underdense amorphous InGaZnO$_{4}$ of density 5.24 g/cm³, Zn atom (with a share of the trapped electrons; neighbours O at 2.03, 2.13 and 2.15 Å; nearest metal Ga at 2.51 Å; 1.64 Å from the defect) at an O vacancy holding one H (charge -1; as H on metal; the missing O was bonded to 1 Ga and 2 Zn; nearest metals Zn at 1.6 Å, Ga at 1.7 Å, Zn at 2.1 Å, Zn at 2.8 Å and Zn at 3.7 Å) / LAK ΔSCF on r2SCAN geometries (remark: not checked against measurements; a learned potential made the glass; it may ionize in a larger cell; metals trap two of the electrons, and in HSE06 such forms are almost never as stable as charge +1; without the cell's charged background, about 0.2 eV higher per unit of positive charge) / Zn 2p BE shift vs. mean Zn BE of the defect-free film: -0.06 eV